{"formula": "amorphous InGaZnO4 of low density (5.24 g/cm³)", "case": "In atom (bonded to 5 O; 3.26 Å from the defect) at interstitial H (charge -1; as a hydroxyl; nearest metals Ga at 2.5 Å, In at 2.6 Å, In at 2.9 Å, Ga at 2.9 Å and In at 3.0 Å)", "xc": "LAK on r2SCAN geometries", "remark": "such values missed their lab check, which had only other elements; a learned potential made the glass; metals trap two of the electrons, and in HSE06 such forms are almost never as stable as charge +1; includes a lasting rearrangement of the glass", "quadrupole coupling constant C_Q of ¹¹⁵In [MHz]": 140}